Calculations on KAgF6 in R-3m, No. 166 with mBEEF (remark: doubtful: it includes the strain energy of another functional's geometry) yield an enthalpy of formation of -1.5 eV atom⁻¹.
Calculations on an atomically thin sheet of In3Ga3SSe5 in Cm, No. 8 (1-layer slab) with SevenNet-l3i5+D3(BJ) (machine-learned potential) yield an enthalpy of formation of -0.5 eV atom⁻¹.